DFT results

[DD-r2SCAN] cassiterite (SnO2), mercury substitutional on tin, net spin 2 μB at charge 0 and 1 μB at charge -1 (remark: from an extrapolated curve; such barriers missed their lab check, and real ones can be far lower): classical electron capture barrier at charge 0 from the configuration coordinate diagram = 0.43 eV
[RPBE on rescaled rev-vdW-DF2 geometries] inward diffusion of O at the Si-terminated C49-TiSi2(021) surface, axes a < c < b, 1.2 O atoms/nm², from its most stable site on the surface to that up to 2.37 Å deep (remark: not checked against measurements; the real surface would probably be partly covered by its own adatoms; the saddle leads to a state with a displaced host atom): overall activation energy (no ZPE) = 2.68 eV